DFT results

According to ωB97M-V//ωB97X-D3(BJ), the product complex of the gas-phase ligand exchange Ni(CH2CHCH2)Cp + SiH(CH3)3 → NiHCp + Si(CH2CHCH2)(CH3)3 (singlet) (remark: not checked against measurements) has an enthalpy at 298 K relative to the separated reactants of -21.1 kJ/mol.
At the PBE0-D3(BJ)//ωB97X-D3(BJ) level, the pre-reaction complex of the gas-phase ligand exchange AlH(CH₃)₂ + BBr₃ → AlH(CH₃)Br + BBr₂CH₃ (spin singlet) (remark: not checked against measurements) shows an enthalpy at 298 K relative to the separated reactants of -138.0 kJ/mol.
At the r2SCAN-D4//ωB97X-D3(BJ) level, the reactant complex of the gas-phase ligand exchange MoO2F2 + Al(N(CH3)2)3 → MoO2(N(CH3)2)F + Al(N(CH3)2)2F (spin singlet) (remark: not checked against measurements) shows an enthalpy at 298 K relative to the separated reactants of -163.4 kJ/mol.
At the ωB97M-V//ωB97X-D3(BJ) level, the entrance-channel complex of the gas-phase Pt(NH₂)F₅ + NH₃ → Pt(NH₂)₂F₄ + HF protolysis (triplet spin state) (remark: not checked against measurements; strong spin-orbit coupling is left out) shows an enthalpy at 298 K relative to the separated reactants of -130.8 kJ/mol.
At the PBE0-D3(BJ)//ωB97X-D3(BJ) level, an intermediate formed when PH₃ oxidatively adds to Pt(CH₃)₂ in the gas phase to afford PtH(CH₃)₂(PH₂) (singlet state, after bond formation but before bond cleavage) (remark: not checked against measurements; strong spin-orbit coupling is left out) shows an enthalpy at 298 K relative to the separated reactants of -84.1 kJ/mol.
According to r2SCAN-D4//ωB97X-D3(BJ), an intermediate in the gas-phase exchange of ligands between B(CH₂CH₃)₂(CH₃) and Zn(C₂H₅)₂ to give B(CH₂CH₃)₃ and Zn(C₂H₅)(CH₃) (singlet state, after bond formation but before bond cleavage) (remark: not checked against measurements) has an enthalpy at 298 K relative to the separated reactants of -4.3 kJ/mol.
According to PW6B95-D3(BJ)//ωB97X-D3(BJ), the entrance-channel complex of the gas-phase ReF₆ + N₂H₄ → Re(NH₂NH)F₅ + HF protolysis (doublet spin state) (remark: not checked against measurements; spin-contaminated; strong spin-orbit coupling is left out) has an enthalpy at 298 K relative to the separated reactants of -75.6 kJ/mol.
At the PBE0-D3(BJ)//ωB97X-D3(BJ) level, the pre-reaction complex of the gas-phase ligand exchange RuF₅ + SiCl₄ → RuClF₄ + SiCl₃F (quartet electronic state) (remark: not checked against measurements) shows an enthalpy at 298 K relative to the separated reactants of -61.8 kJ/mol.
According to PW6B95-D3(BJ)//ωB97X-D3(BJ), the entrance-channel complex of the gas-phase MoO(OH)₂Cl₂ + H₂O → MoO(OH)₃Cl + HCl protolysis (spin singlet) (remark: not checked against measurements) has an enthalpy at 298 K relative to the separated reactants of -40.0 kJ/mol.
According to PW6B95-D3(BJ)//ωB97X-D3(BJ), an intermediate of the gas-phase ligand exchange AlH(CH3CH(CH3)O)(CH3) + BH3 → AlH2(CH3CH(CH3)O) + BH2CH3 (singlet state, after bond formation but before bond cleavage) (remark: not checked against measurements) has an enthalpy at 298 K relative to the separated reactants of -131.5 kJ/mol.
At the PW6B95-D3(BJ)//ωB97X-D3(BJ) level, the entrance-channel complex of the gas-phase MoCl₃F₂ + HF → MoCl₂F₃ + HCl protolysis (doublet spin state) (remark: not checked against measurements) shows an enthalpy at 298 K relative to the separated reactants of -33.4 kJ/mol.
According to ωB97M-V//ωB97X-D3(BJ), the product complex of the gas-phase silylation Ir(acac)3 + SiH4 → Ir(SiH3)(acac)2 + Hacac (singlet; Hacac: acetylacetone (enol), acac: acetylacetonate) (remark: not checked against measurements) has an enthalpy at 298 K relative to the separated reactants of -17.0 kJ/mol.
At the ωB97M-V//ωB97X-D3(BJ) level, the reactant-complex minimum on the gas-phase potential energy surface for the protolysis HfI₄ + CH₃CH(CH₃)OH → Hf(CH₃CH(CH₃)O)I3 + HI (spin singlet) (remark: not checked against measurements) shows an enthalpy at 298 K relative to the separated reactants of -89.5 kJ/mol.
According to PW6B95-D3(BJ)//ωB97X-D3(BJ), the entrance-channel complex of the gas-phase WO(OH)₃F + H₂O → WO(OH)₄ + HF protolysis (spin singlet) (remark: not checked against measurements) has an enthalpy at 298 K relative to the separated reactants of -45.1 kJ/mol.
At the PBE0-D3(BJ)//ωB97X-D3(BJ) level, the reactant complex of the gas-phase ligand exchange Ti(N(CH3)2)2Cl2 + Al(CH3)3 → Ti(N(CH3)2)(CH3)Cl2 + Al(N(CH3)2)(CH3)2 (singlet) (remark: not checked against measurements) shows an enthalpy at 298 K relative to the separated reactants of -72.6 kJ/mol.
At the ωB97M-V//ωB97X-D3(BJ) level, the reactant complex of the gas-phase protolysis Al(CH3CH(CH3)O)(CH3)F + HF → Al(CH3CH(CH3)O)F2 + CH4 (spin singlet) (remark: not checked against measurements) shows an enthalpy at 298 K relative to the separated reactants of -45.8 kJ/mol.
At the PW6B95-D3(BJ)//ωB97X-D3(BJ) level, the reactant complex of the gas-phase oxidative addition Ru(C2H5)Cp(CO) + PH3 → RuH(C2H5)(PH2)Cp(CO) (spin singlet) (remark: not checked against measurements) shows an enthalpy at 298 K relative to the separated reactants of -103.1 kJ/mol.
According to r2SCAN-D4//ωB97X-D3(BJ), the reactant complex of the gas-phase oxidative addition Rh(MeCp) + CH4 → RhH(MeCp)(CH3) (triplet spin state) (remark: not checked against measurements) has an enthalpy at 298 K relative to the separated reactants of -57.9 kJ/mol.
At the PW6B95-D3(BJ)//ωB97X-D3(BJ) level, the reactant complex of the gas-phase silylation Cu(acac)2 + SiHCl3 → Cu(SiCl3)(acac) + Hacac (doublet; Hacac: acetylacetone (enol), acac: acetylacetonate) (remark: not checked against measurements) shows an enthalpy at 298 K relative to the separated reactants of -26.8 kJ/mol.
According to r2SCAN-D4//ωB97X-D3(BJ), the reactant complex of the gas-phase silylation ScBr3 + Si2Cl6 → Sc(SiCl3)Br2 + SiBrCl3 (singlet) (remark: not checked against measurements) has an enthalpy at 298 K relative to the separated reactants of -52.2 kJ/mol.
At the PBE0-D3(BJ)//ωB97X-D3(BJ) level, an intermediate of the gas-phase oxidative addition RhCl(PF3) + GeH4 → RhH(GeH3)Cl(PF3) (triplet, with both the old and the new bonds) (remark: not checked against measurements) shows an enthalpy at 298 K relative to the separated reactants of -61.8 kJ/mol.
At the PBE0-D3(BJ)//ωB97X-D3(BJ) level, the reactant complex of the gas-phase protolysis Pt(CH3O)(CH3)(CO)2 + CH3OH → Pt(CH3O)2(CO)2 + CH4 (singlet) (remark: not checked against measurements) shows an enthalpy at 298 K relative to the separated reactants of -34.6 kJ/mol.
At the PBE0-D3(BJ)//ωB97X-D3(BJ) level, the reactant complex of the gas-phase ligand exchange Ti(N(CH3)2)4 + Al(CH3)2Cl → Ti(N(CH3)2)3Cl + Al(N(CH3)2)(CH3)2 (spin singlet) (remark: not checked against measurements) shows an enthalpy at 298 K relative to the separated reactants of -125.4 kJ/mol.
According to r2SCAN-D4//ωB97X-D3(BJ), the reactant complex of the gas-phase protolysis Nb(N(CH3)2)5 + H2O2 → Nb(N(CH3)2)4(OOH) + HN(CH3)2 (singlet) (remark: not checked against measurements) has an enthalpy at 298 K relative to the separated reactants of -39.2 kJ/mol.